Calculated properties

r2SCAN meta-GGA predicts that HfBeB (Pmmm, No. 47) has a DOS(E_F) of 0.37 per eV per atom. r2SCAN meta-GGA predicts that LiCoSi (P4/nmm, No. 129) has a DOS(E_F) of 0.25 per eV per atom. r2SCAN meta-GGA predicts that Ba3Ag2 (I4/mmm, No. 139) has a DOS(E_F) of 0.97 per eV per atom.